DFT results

r²SCAN predicts that a dilute Cr solute in WFeB (Pnma) (remark: it replaces Fe) has a solution energy referenced to the solute chemical potential at saturation of 0.14 eV, a volume difference relative to the pure host of 1.2 Å³ per solute atom and an impurity magnetic moment of 0.9 μ_B.
r²SCAN predicts that a dilute solid solution of aluminum in C49 titanium disilicide (remark: it replaces Si) has a solution energy referenced to the solute chemical potential at saturation of 0.02 eV and a volume difference relative to the pure host of 2.2 Å³ per solute atom.
r²SCAN predicts that a dilute solid solution of phosphorus in TiDyGe (P4/nmm) (remark: it replaces Ge) has a solution energy referenced to the solute chemical potential at saturation of 0.09 eV and a volume difference relative to the pure host of -5.8 Å³ per solute atom.
r²SCAN predicts that a dilute solid solution of tungsten in TiAl₃ (titanium trialuminide) (I4/mmm) (remark: it replaces Ti) has a solution energy referenced to the solute chemical potential at saturation of -0.10 eV and a volume difference relative to the pure host of -4.6 Å³ per solute atom.
r²SCAN gives a dilute solid solution of manganese in NiAs-type rhodium monotelluride (remark: it replaces Te) a solution energy referenced to the solute chemical potential at saturation of 0.36 eV, a volume difference relative to the pure host of -7.9 Å³ per solute atom and an impurity magnetic moment of 4.2 μ_B.
r²SCAN predicts that a dilute solid solution of silicon in Ru₃Mo (P6̄m2) (remark: it replaces Mo) has a solution energy referenced to the solute chemical potential at saturation of 0.31 eV and a volume difference relative to the pure host of -3.0 Å³ per solute atom.
r²SCAN predicts that a dilute solid solution of iron in α-tantalum hemicarbide (P3̄m1) (remark: it replaces Ta) has a solution energy referenced to the solute chemical potential at saturation of 1.79 eV, a volume difference relative to the pure host of -3.7 Å³ per solute atom and an impurity magnetic moment of 2.9 μ_B.
r²SCAN gives a dilute solid solution of phosphorus in Ni₂YSi (Pnma) (remark: it replaces Si) a solution energy referenced to the solute chemical potential at saturation of 1.02 eV and a volume difference relative to the pure host of -2.5 Å³ per solute atom.